{"formula": "Zn3In2Se6", "sg": "R3", "case": "+2.25% uniaxial strain along [11-20]", "xc": "GGA-PBEsol", "theoretical smallest direct gap [eV]": 0.804}
{"formula": "MgSn2O3", "sg": "#12", "case": "-2% biaxial strain in the (001) plane", "xc": "DFT-LDA", "hole mass (harmonic mean over directions) [m_e]": 0.996}
{"formula": "PuCo3", "sg": "#166", "case": "+1% biaxial strain in the (0001) plane", "xc": "DFT-LDA", "remark": "doubtful", "magnetic moment [μB per atom]": 0.44}
{"formula": "Al4ZrGeS10", "sg": "#38", "xc": "TASK", "remark": "doubtful", "electron effective mass [electron masses]": 1.24}